Simulation summary

Within DFT-PBEsol, the band of the symmetric N-C stretch of CH3 bonded to N (2 modes per cell) at the reacting site after the step Si-H* + HfCp(NMe2)3 → Si-Hf(C5H5)(NMe2)2* + HNMe2 on H-terminated Si(100)-(2×1) (one H per dimer atom) (1.2 nm² per periodic cell) (remark: not checked against measurements; the product may have lower forms) is found to have an infrared intensity I_⊥ (per cell, field perpendicular to the surface plane) of 4.3 km/mol. Within a mean-field microkinetic model on optB88-vdW//rev-vdW-DF2 (worse than guessing on published processes), thermal ALD of Ni on Ni(111) from Ni(Me-amd)2, then HCOOH (doses: 10 Pa for 2 s then 100 Pa for 10 s, with 5 s purges, Me-amd: N,N'-dimethylacetamidinate) (remark: this model missed its lab check; the model has no sink for the precursor's carbon, so any that stays limits growth; no sign that the precursor is stable) is found to have a maximum deposition temperature within the ALD window, scanned from 50 to 400 °C of 400 °C. Within RPBE//rev-vdW-DF2, the reaction CH3CH2I* → CH3CHI* + H* on Mo(110) precovered with 1.8 CH2CHCHCH2 per nm² (1.12 nm² cell) (remark: the layer has a lower arrangement that the search missed; only an estimate, as no saddle converged; a reactant or product has no intact minimum; further bonds break past the saddle) is found to have an intrinsic activation energy of the surface step, from the adsorbed reactant of 0.55 eV. Si3H8 adsorbed on Co/Si-terminated CoSi(100) precovered with 3.4 CH2CHCH2 per nm² (1.17 nm² cell) was studied in r2SCAN+rVV10//rev-vdW-DF2 (remark: the same calculation in rev-vdW-DF2 missed its lab check on clean surfaces; the layer rearranges into a higher form than its reference, and a lower one may exist; it may split as it lands; the slab's lower magnetic state isn't used), where its surface binding energy of the adsorbate, E_b (negative if bound) equals -2.06 eV.